bare W(110), C atom (bonded to 2 H, C and Zn) of intact adsorbed ZnEt2, coverage 0.88 per nm²
functional: r2SCAN ΔSCF on r2SCAN+rVV10 geometries
remark: its lab check passed, but had no case like this; at best metastable, as a reacted form is lower
EB(C 1s) (EF = 0, calibrated to one experimental line): 282.99 eV